First-principles data

Compound  Symmetry  Case  Functional  Remark  Result
TaMoCoPt  Pmmm  -  SCAN+rVV10  -  V/N 14 Å^3/atom
ScAu4Zn3  P4/mmm  -  PET-OMAD-S (machine-learned potential)  -  bulk elastic modulus 121 GPa
InFeB₂O₆  R3̄  -  PBEsol  not the ground state; without LO-TO splitting  maximum zone-center phonon frequency (no LO-TO splitting) 1209 cm^-1
Sc3AuIn2  P4/mmm  -  WC  -  density of states within about 0.4 eV of the Fermi energy 0.876 states/eV per atom
AuSn₂Sb  R3̄m  +1% biaxial strain in the (0001) plane  HSE06  -  computed band gap 0.0 eV
SrAl₂Te₄  I422  -2.25% biaxial strain in the (001) plane  MACE-MPA-0 (machine-learned potential)  -  energy difference ΔE with respect to the unstrained lattice 4.882 meV/atom; ⟨σ∥⟩ (tension positive) -1.061 GPa
PtMnS₄  P2/m  -  rVV10  not the ground state  net magnetic moment μ 0.5 μB per atom
AuBiS₂  R3̄m  -  WC  without LO-TO splitting  maximum zone-center phonon frequency (no LO-TO splitting) 390 cm^-1
TiNiSi₄  R3̄m  -0.75% uniaxial strain along [11-20]  r²SCAN  -  lowest optical-branch frequency at the BZ center (negative for an imaginary mode) 155.1 cm^-1
La₂ZnO₄  I4/mmm  -  r2SCAN+rVV10  -  effective mass of electrons 0.35 mₑ
ordered KAl₀.₅In₀.₅O₂  P2/m  -  MACE-MPA-0+D3(BJ) (machine-learned potential)  -  lowest optical-branch frequency at the BZ center (negative for an imaginary mode) 108.3 cm^-1
Zr2TiNb6  Fmmm  -  PET-MAD-S 1.6 (machine-learned potential)  -  lowest optical-branch frequency at the BZ center (negative for an imaginary mode) 70.69 cm^-1
TiPdAl  P6₃/mmc  -  HSE06  -  density of states within about 0.2 eV of the Fermi energy 0.457 states/eV per atom
W₃Al₄  I4/mmm  -  SevenNet-0 (machine-learned potential)  -  lowest optical-branch frequency at the BZ center (negative for an imaginary mode) 52.88 cm^-1
In2Al2NSb3  P-4m2  -  PET-OMAD-S (machine-learned potential)  without LO-TO splitting  maximum zone-center phonon frequency (no LO-TO splitting) 371 cm^-1
Ca₃Hg₂P₄  C2/m  on the lattice of Ca3Zn2P4  MS-PBEl  -  computed band gap 0.0 eV
Li₆YLuAs₄  C2/m  +2% biaxial strain in the (100) plane  HSE06  without LO-TO splitting  maximum zone-center phonon frequency (no LO-TO splitting) 444 cm^-1
GeAl₂ZrO₆  P3̄m1  -  PBEsol  -  c44 81.48 GPa; Poisson's ratio (Voigt–Reuss–Hill average) 0.311; polycrystalline longitudinal sound velocity 7.053 km s⁻¹; transverse elastic wave velocity in the polycrystal 3.693 km s⁻¹; θD^el 549.0 K
Na3H2F  Immm  -  PET-MAD-S 1.6 (machine-learned potential)  without LO-TO splitting  maximum zone-center phonon frequency (no LO-TO splitting) 833 cm^-1
YPd₆Ga  P4/mmm  -  PBEsol  -  lowest optical-branch frequency at the BZ center (negative for an imaginary mode) 95.79 cm^-1; phonon-induced electrical resistivity parallel to the basal plane at 300 K 26.20 uOhm cm; c-axis electron-phonon resistivity at 300 K 25.08 uOhm cm; e-ph coupling constant 0.323; electron mean free path at 300 K 9.287 nm
Al4P3Sb  R3m  -1.2% uniaxial strain along [0001]  PET-MAD-S 1.6 (machine-learned potential)  -  V/N 22 Å^3/atom
LaTeCl  Pmmn  -  r2SCAN+D3(BJ)  -  V/N 37 Å^3/atom
ZrPtSTeSe₂  Cm  -  MS-PBEl  doubtful: it includes the strain energy of another functional's geometry  ΔHf -0.7 eV atom⁻¹
Cs₂Ag₂HfSe₃S  P1  -  r²SCAN  -  effective mass of electrons 0.36 mₑ